{"formula": "monoclinic HfO2", "case": "nitrogen–nitrogen defect pair (N_O–N_O), on the O site with 3 Hf neighbours at a mean 2.08 Å and the O site with 3 Hf neighbours at a mean 2.08 Å, net spin 0 μB at charge 0 and 1 μB at charge -1, in a metastable form at charge -1", "xc": "r²SCAN", "remark": "it has rearranged away from the named sites; one charge is never the lowest (negative U); from an extrapolated curve; such barriers missed their lab check, and real ones can be far lower", "Marcus capture barrier (electron capture at charge 0) [eV]": 0.10}